Within HSE06, gallium replacing aluminum neighboring a copper interstitial defect in alpha-Al$_2$O$_3$ (No. 167) (charge 0, spin 1/2, about C3 symmetry, nucleus: O with 3 Al at 1.80 to 1.90 Å and 1 Cu at 2.16 Å, 2.31 Å from the atom with the most spin, mean of 3 alike) (remark: this charge is never the stable one) is found to have a principal ¹⁷O hyperfine value (smallest in size) of -128 MHz, a principal ¹⁷O hyperfine value (middle in size) of -128 MHz, a principal ¹⁷O hyperfine value (largest in size) of -181 MHz and a core-polarization part of the isotropic ¹⁷O hyperfine coupling of 12.5 MHz.

Within HSE06, C on O's site next to N on O's site in HfO2 (Pca21) (charge 0, spin 1/2, on the O site with 4 Hf at a mean 2.18 Å and the O site with 4 Hf at a mean 2.18 Å, about C1 symmetry, nucleus: O with 3 Hf at 2.01 to 2.26 Å, 2.59 Å from the atom with the most spin) (remark: the electron may be partly the host's own) is found to have a principal ¹⁷O hyperfine value (smallest in size) of -6.21 MHz, a principal ¹⁷O hyperfine value (middle in size) of -6.45 MHz, a principal ¹⁷O hyperfine value (largest in size) of -19.0 MHz and a core-polarization part of the isotropic ¹⁷O hyperfine coupling of 2.94 MHz.

Carbon replacing oxygen neighboring lanthanum replacing zirconium in ZrHfO$_4$ (No. 7) (polar orthorhombic phase, Hf and Zr in alternate (001) planes, charge 0, spin 1/2, on the O site with 1 Hf and 2 Zr at a mean 2.11 Å, about C1 symmetry, nucleus: O with 2 Hf at 2.05 to 2.15 Å and 1 Zr at 2.14 Å, 2.86 Å from the atom with the most spin) was studied in HSE06, where its principal ¹⁷O hyperfine value (smallest in size) equals -6.70 MHz, its principal ¹⁷O hyperfine value (middle in size) equals -6.78 MHz, its principal ¹⁷O hyperfine value (largest in size) equals -15.9 MHz and its core-polarization part of the isotropic ¹⁷O hyperfine coupling equals 2.23 MHz.

Niobium replacing zirconium neighboring an oxygen vacancy in baddeleyite (ZrO$_2$) (charge +2, spin 1/2, on the O site with 3 Zr at a mean 2.09 Å, about C1 symmetry, nucleus: O with 3 Zr at 2.07 to 2.11 Å, 3.64 Å from the atom with the most spin) was studied in HSE06, where its principal ¹⁷O hyperfine value (smallest in size) equals -2.95 MHz, its principal ¹⁷O hyperfine value (middle in size) equals -3.00 MHz, its principal ¹⁷O hyperfine value (largest in size) equals -6.60 MHz and its core-polarization part of the isotropic ¹⁷O hyperfine coupling equals 0.79 MHz.

Iron replacing gallium neighboring hafnium replacing gallium in beta-Ga$_2$O$_3$ (charge +1, spin 5/2, on the Ga site with 6 O at a mean 2.00 Å and the Ga site with 6 O at a mean 2.00 Å, about C1 symmetry, nucleus: O with 2 Ga at 1.84 to 1.95 Å and 1 Fe at 1.92 Å, 1.92 Å from the atom with the most spin) was studied in HSE06, where its principal ¹⁷O hyperfine value (smallest in size) equals -9.57 MHz, its principal ¹⁷O hyperfine value (middle in size) equals -13.1 MHz, its principal ¹⁷O hyperfine value (largest in size) equals -19.3 MHz and its core-polarization part of the isotropic ¹⁷O hyperfine coupling equals 4.22 MHz.